Crystal, Space group, System, Functional, Remark, E_form [eV]
tetragonal Mo7Ag intermetallic, P4/mmm, "neutral Ag on the Mo site (Ag_Mo) (site 3 of 3), silver-rich, 32 atoms/cell", r²SCAN+SOC, doubtful: it includes the strain energy of another functional's geometry, 1.9
AlB2-type Zn2Sc, -, "neutral Zn vacancy defect (Vac_Zn), scandium-rich, 36 atoms/cell", mBEEF, doubtful: it includes the strain energy of another functional's geometry, 1.2
rhombohedral ordered Cd0.25Hg0.75Te, R3m, "neutral interstitial H atom (H_i), 32-atom cell, chemical potentials of the pure elements", PBEsol, doubtful, 1.1
triclinic gallium aluminum antimonide (Ga4Al3Sb7), P1, "neutral Al vacancy defect (Vac_Al) (site 1 of 2), 28-atom cell, chemical potentials of the pure elements", SOGGA, -, 1.9
tetragonal Zr4PdAu intermetallic, P4/mmm, "neutral Au on the Zr site (Au_Zr) (14-fold site), 24-atom cell, chemical potentials of the pure elements", PBEsol, -, 0.4
Sn2Pt2S5Se3, Pm, "neutral S vacancy (site 5 of 5), 24-atom cell, from the pure elements", PET-MAD-S 1.6+D3(BJ) (machine-learned potential), -, 2.3
SnPt2O6, -, "neutral Pt vacancy in a sheet, 27-atom cell, from the pure elements", revTPSS, doubtful: it includes the strain energy of another functional's geometry, 4.4
rhombohedral Ga7PAs6, R3m, "neutral Ga on the As site (Ga_As) (site 6 of 6), 42-atom cell, chemical potentials of the pure elements", r2SCAN, doubtful, 2.3
tetragonal Al4Ga3P2As5, I-4m2, "neutral Ga vacancy defect (Vac_Ga) (next to 2 As and 2 P), 28-atom cell, chemical potentials of the pure elements", LDA, doubtful: it includes the strain energy of another functional's geometry, 4.0
tetragonal Y8Sn5Bi intermetallic, I-4, "neutral interstitial H atom (H_i), 28-atom cell, chemical potentials of the pure elements", HSE06, doubtful: it includes the strain energy of another functional's geometry, -0.4
tetragonal SrRh2Zn2 intermetallic, I4/mmm, "neutral Rh vacancy defect (Vac_Rh) (4-fold site), 30-atom cell, chemical potentials of the pure elements", PET-MAD-S 1.6 (machine-learned potential), -, 0.5
Hf2Zn3In, Fmmm, "neutral Zn vacancy (next to 6 Hf, 3 In and 2 Zn), 36-atom cell, from the pure elements", HSE06, doubtful: it includes the strain energy of another functional's geometry, 2.0
tetragonal BaAuAl6 intermetallic, P4/mmm, "neutral Au on the Al site (Au_Al) (5-fold site), 32-atom cell, chemical potentials of the pure elements", PET-OMAD-S (machine-learned potential), -, -1.3
orthorhombic Y3Co3In intermetallic, Cmcm, "neutral Co on the In site (Co_In), 42-atom cell, chemical potentials of the pure elements", r²SCAN+rVV10, doubtful: it includes the strain energy of another functional's geometry, 0.7
tetragonal Hf4CuZn3 intermetallic, P4/mmm, "neutral Zn vacancy defect (Vac_Zn) (site 1 of 2), 32-atom cell, chemical potentials of the pure elements", MACE-MPA-0 (machine-learned potential), -, 1.7
orthorhombic niobium molybdenum vanadium sulfide (Nb2MoVS8), Pmm2, "neutral Mo on the Nb site (Mo_Nb) (site 1 of 2), 24-atom cell, chemical potentials of the pure elements", r2SCAN, doubtful: it includes the strain energy of another functional's geometry, 0.6